Simulation summary

1. YPt2Sn [P63/mmc]: DFT-r2SCAN square root of the Fermi-surface average of v_F² 6.39 10⁵ m/s, unscreened plasma frequency along a 5.37 eV, plasma frequency ωp along b 5.37 eV, c-axis plasma energy ħω_p 3.25 eV
2. ZnSnB2O6 [R-3], temperature: 300, mass of: Zn, mass: 40.1: Boltzmann equation in the hybrid HSE06, with Zn's mass set to 40.1 average lattice thermal conductivity at 300 K from the Boltzmann transport equation (HSE06, mass of one element changed) 9.42 W m⁻¹ K⁻¹, lattice thermal conductivity along the most conductive direction at 300 K from the Boltzmann transport equation (HSE06, atomic mass of one element changed) 10.56 W m⁻¹ K⁻¹, smallest principal value of the HSE06 BTE lattice thermal conductivity tensor at 300 K with the mass of one element artificially altered 7.13 W m⁻¹ K⁻¹, ratio of maximum to minimum directional lattice thermal conductivity at 300 K from the Boltzmann transport equation with HSE06 and a modified atomic mass for one element 1.48, isotopically pure κ_lat at 300 K (orientational average, phonon BTE, HSE06, mass substitution on one element) 9.74 W m⁻¹ K⁻¹, mean frequency-normalised phonon broadening at 300 K from HSE06 Boltzmann transport with one element's atomic mass artificially changed 1.42 %
3. CrAgF6 [P-1]: r2SCAN+U max. atomic moment 1.57 Bohr magnetons, saturation magnetization 0.11 T, min(E_non-FM) − EFM -58 meV per magnetic atom
4. Ga2Sc2Y2O [I4/mmm]: DFT-r2SCAN volumetric mass density 4.95 g/cm3, signed distance to the hull of all other phases (positive above) -59 meV/atom, cohesion energy 5.01 eV/atom, D(EF) 0.21 per eV per atom